Computed values

LDA+SOC predicts that trigonal Ta4RuS8 (P-3m1, No. 164) has a density of states within about 0.4 eV of the Fermi level of 0.499 states/eV per atom.
PBE+D3(BJ) predicts that NbW3Se8 (Imm2) (-1% biaxial strain in the (010) plane) (remark: doubtful) has a density of states within about 0.4 eV of the Fermi level of 0.273 states/eV per atom.
PBEsol gives hexagonal ZrMoCS (P-6m2, No. 187) (ε_biax = +1% in the (0001) plane) a density of states within about 0.4 eV of the Fermi level of 0.522 states/eV per atom, an energy relative to the unstrained cell of 2.488 meV/atom and a mean in-plane stress, positive in tension of 3.229 GPa.
r²SCAN+SOC predicts that hexagonal Zr5CuPb3 (P63/mcm, No. 193) (pressurized to 2 GPa) has a density of states within about 0.4 eV of the Fermi level of 0.721 states/eV per atom.
LDA predicts that monoclinic Cu2GeSe3 (Cm, No. 8) has a density of states within about 0.4 eV of the Fermi level of 0.401 states/eV per atom.
PBE gives monoclinic HfZrTi2Si8 (Cm, No. 8) (ε_biax = +0.5% in the (001) plane) a density of states within about 0.4 eV of the Fermi level of 0.286 states/eV per atom, an energy relative to the unstrained cell of 0.708 meV/atom and a mean in-plane stress, positive in tension of 1.530 GPa.
MS2 predicts that trigonal HfZrVN3 (P3m1, No. 156) (remark: doubtful) has a density of states within about 0.4 eV of the Fermi level of 0.527 states/eV per atom.
LDA gives NiO (P4/nmm) (on the lattice of SnO) a density of states within about 0.4 eV of the Fermi level of 1.063 states/eV per atom, a spin polarisation near the Fermi level of -46.29 % and a largest spin moment on one atom of 0.847 μB. When unstrained NiO (Fm-3m) is measured, the ordered moment is 1.9 μB (for Ni).
PW91 gives hexagonal Zr4AlN3 (P63/mmc, No. 194) a density of states within about 0.4 eV of the Fermi level of 0.269 states/eV per atom.
r2SCAN gives Sn7Ge2Si7 (P3m1) (at 1 GPa) a density of states within about 0.4 eV of the Fermi level of 0.137 states/eV per atom.
LDA gives tetragonal PtNi2 (I4/mmm, No. 139) a density of states within about 0.4 eV of the Fermi level of 1.560 states/eV per atom, a spin polarisation near the Fermi level of -40.04 % and a largest spin moment on one atom of 0.579 μB.
WC predicts that trigonal TiMo2ReS8 (P3m1, No. 156) (ε_biax = +3% in the (0001) plane) (remark: doubtful) has a density of states within about 0.4 eV of the Fermi level of 0.292 states/eV per atom.
LDA predicts that Mo2C (Pbcn) (-0.5% biaxial strain in the (001) plane) has a density of states within about 0.4 eV of the Fermi level of 0.544 states/eV per atom, an energy relative to the unstrained cell of 1.084 meV/atom and a mean in-plane stress, positive in tension of -3.037 GPa.
r2SCAN gives monoclinic RuCo2NiSi8 (Cm, No. 8) a density of states within about 0.4 eV of the Fermi level of 0.318 states/eV per atom.
PBE gives CuAu-I-type MnPd (shear strain of +3.6% between the [100] and [001] directions) (remark: doubtful: the run may have ended in a false, metastable or unconverged electronic or spin state) a density of states within about 0.4 eV of the Fermi level of 0.477 states/eV per atom.
r2SCAN predicts that hexagonal TiTaAlC (P-6m2, No. 187) has a density of states within about 0.4 eV of the Fermi level of 0.322 states/eV per atom and an energy relative to the P-3m1 order with 0% unlike pairs of 4.198 meV/atom.